Simulation summary

Within r²SCAN on r²SCAN+rVV10 geometries, an F atom (bonded to Si, and to Hf of the surface; one of 2 alike) of intact adsorbed SiF4 on hydroxylated monoclinic HfO2(-111), with 2.3 terminal OH and 2.3 bridging OH per nm² (coverage 0.76 per nm²) is found to have an initial-state Bader charge of F (no core hole) of -0.83 e, a Bader charge on F in the core-hole state, including the charge of the hole of -0.04 e, an adsorbate's uptake of Bader electrons in response to core ionisation (overstates the charge transfer) of 0.18 and an initial-state F 1s CLS range over like atoms (max − min) of 0.33 eV. An F atom (in F5W; bonded to W; F-W 1.90 Å; one of 4 alike) of the adsorbed product of the step N-H* + WF6 → N-WF5* + HF on β-Si<sub>3</sub>N<sub>4</sub>(0001) surface with 6.0 NH<sub>2</sub> and 6.0 NH groups per nm² (areal coverage of 0.67 per square nanometer) was studied in r²SCAN on r²SCAN+rVV10 geometries (remark: the product may have lower forms), where its initial-state Bader charge of F (no core hole) equals -0.67 e, its Bader charge on F in the core-hole state, including the charge of the hole equals 0.03 e, its adsorbate's uptake of Bader electrons in response to core ionisation (overstates the charge transfer) equals 0.23 and its initial-state F 1s CLS range over like atoms (max − min) equals 0.23 eV. Within r²SCAN on r²SCAN+rVV10 geometries, an F atom (in C5HF6O2; bonded to C; one of 6 alike) of reacted hexafluoroacetylacetone (enol) (split into C5HF6O2 (on Si) and H (on O)) on dehydrated amorphous SiO<sub>2</sub> with strained, exposed Si sites and 1.4 free OH/nm² (areal coverage of 0.69 per square nanometer) (remark: one small patch, and a learned potential made the glass; the surface is metastable, as it has a lower form; other products may be lower) is found to have an initial-state Bader charge of F (no core hole) of -0.66 e, a Bader charge on F in the core-hole state, including the charge of the hole of 0.07 e, an adsorbate's uptake of Bader electrons in response to core ionisation (overstates the charge transfer) of 0.05 and an initial-state F 1s CLS range over like atoms (max − min) of 0.47 eV. A surface F atom (bonded to Si; level with the surface's top heavy atom; one of 9 alike) of Si(111):F with a single F on every topmost Si atom was studied in r²SCAN on r²SCAN+rVV10 geometries (remark: an idealized termination), where its initial-state Bader charge of F (no core hole) equals -0.84 e and its Bader charge on F in the core-hole state, including the charge of the hole equals -0.04 e. An F atom (bonded to Al of the surface; 2.3 Å above the adsorbate-free surface's top heavy atom) of reacted WF6 (split into F4W (on Al and O) and 2 × F (on Al)) on clean (0001) face of Al<sub>2</sub>O<sub>3</sub> in the alpha phase (areal coverage of 0.73 per square nanometer) was studied in r²SCAN on r²SCAN+rVV10 geometries (remark: other products may be lower), where its initial-state Bader charge of F (no core hole) equals -0.85 e, its Bader charge on F in the core-hole state, including the charge of the hole equals 0.01 e and its adsorbate's uptake of Bader electrons in response to core ionisation (overstates the charge transfer) equals 0.15.